1. MgZnSe2 [Pmn2_1], Se vacancy (V_Se), Wyck. 2a, frac. coords. 0 0.38 0.26: r²SCAN+rVV10 with HSE06 band edges (remark: further charges may be stable) E(2+/0) - E_VBM 1.55 eV, E_CBM - E(2+/0) 1.43 eV, E(0/2−) - E_VBM 2.76 eV, E_CBM - E(0/2−) 0.22 eV
2. CaIr2P2 [P3221], (10-11) surface, ending in half a plane of Ir over P: r²SCAN surface energy σ 1.41 J m-2
3. Ag2Al2Te3Se [C2], Se on Al's site: r²SCAN+rVV10 with HSE06 band edges number of unpaired spins in charge state +1 0.00, number of unpaired spins in charge state 0 1, number of unpaired spins in charge state -1 0.00, number of unpaired spins in charge state -2 1, number of unpaired spins in charge state -3 0.00
4. Cs4TlSbCl12 (101) surface [I4_1/amd], terminated by Cl (out of SbCl3) over a half layer of Cl, 2 Cs, TlCl3 (out of TlCl4) and Cs2Cl2, from the bulk band edges: r²SCAN+rVV10 ionization potential 6.84 eV
5. zinc monoselenide (ZnSe), selenium–zinc divacancy (V_Se–V_Zn): HSE06 (remark: the host may rearrange around v_Se–v_Zn(+2)) total spin moment for q = +2 0 μB
6. Hf3GeO8 [P-43m]: r²SCAN with HSE06 band edges p-type limit of EF − EV 1.41 eV, depth of the n-type pinning level below EC 1.74 eV
7. bismuthyl iodate (BiO(IO3)) [Pca2_1]: r²SCAN+rVV10 computed min. direct gap (incl. SOC) 2.78 eV
8. alpha-quartz SiO2 [P3221], Bi on Si's site: DD-RSH-CAM zero-phonon energy for electron capture at a centre of charge 0 5.47 eV, Franck–Condon shift for electron capture at charge 0 1.35 eV, avg. phonon energy (e⁻ capture at q = 0) 96 meV, classical electron capture barrier for charge state 0 3.14 eV, luminescence band maximum for radiative capture of an electron by the defect with charge 0 4.12 eV, spectral width of the emission at T = 300 K (e⁻ capture, initial q = 0) 0.87 eV
9. CdInAsS [R3m], C at the As position (C_As), optimal growth conditions for forming the defect: r²SCAN+rVV10 with HSE06 band edges defect formation energy of the 0 charge state for EF at the valence band edge 3.05 eV, defect formation energy of the -1 charge state for EF at the valence band edge 3.08 eV
10. Ag2InGaO4 [P-3m1], N on O's site, site 2d at 1/3 2/3 0.42, in equilibrium with the phases into which the crystal would decompose: r²SCAN with HSE06 band edges (remark: further charges may be stable) defect formation enthalpy with the Fermi energy at midgap 4.81 eV
11. GdMoO4Cl (100) surface [C2/m], terminated by O over Cl and Mo, from the bulk band edges: r²SCAN ionization potential 9.03 eV
12. BaPtCd2 (100) surface [Cmcm], terminated by BaPtCd2 over BaPtCd2: r²SCAN outward relaxation of surface Ba atoms relative to the slab center -0.04 angstrom, outward relaxation of surface Pt atoms relative to the slab center -0.25 angstrom, outward relaxation of surface Cd atoms relative to the slab center -0.06 angstrom